DFT results

Crystal; Space group; Case; Functional; Remark; Result
Al4BaSe4SrTe4; C222, orthorhombic; -; r2SCAN; -; "hole effective mass (harmonic mean over directions) 0.656 m0; 50th-percentile optical transition energy 5.629 eV"
MgIn2HfO6; R-3; -0.5% uniaxial strain along [1-100]; optB88-vdW; doubtful; hole effective mass (harmonic mean over directions) 1.642 m0